{"compound": "surface obtained by adding 14.5 Cl atoms per nm² to bare Al(111)", "system": "recoil ejection of Cl from the surface, Cl recoil perpendicular to and away from the surface, outermost site, 1 Cl–Al surface bond, cell area 0.83 nm², 0 K", "method": "r²SCAN molecular dynamics", "remark": "not checked against measurements", "residual outward E_trans of escaped Cl3Al (est., E_recoil = 4.307 eV) [eV]": 0.50, "residual outward E_trans of escaped Cl3Al (est., E_recoil = 5.336 eV) [eV]": 1.21, "residual outward E_trans of escaped Cl3Al (est., E_recoil = 5.939 eV) [eV]": 1.49, "outward E_kin of Cl after escape (estimate for 7.371 eV recoil) [eV]": 0.24}